TiSi2O6 [C222, no. 21], +2.4% biaxial strain in the (100) plane, other dimensions held by PET-MAD-S 1.6+D3(BJ) (machine-learned potential) -> total energy per atom referenced to zero strain 12.79 meV atom⁻¹, mean in-plane stress σ∥ (positive = tensile) 5.420 GPa
FePt2Ni9 [P4/mmm, no. 123], +2% uniaxial strain along [001], other dimensions held by EAM (force field) -> total energy per atom referenced to zero strain 3.202 meV atom⁻¹, σ (uniaxial, tension positive) 4.457 GPa